Crystal	Symmetry	System	Functional	Remark	Result
N₂NbV (112̄0) surface	P3m1	d_slab = 7.8 Å	DFT-PBE	-	E_vac − E_F 3.88 eV
BiSbSeTe₂	R3m	2D form, 3-layer	PBE+D3(BJ)	doubtful	conduction band minimum below the vacuum level 4.45 eV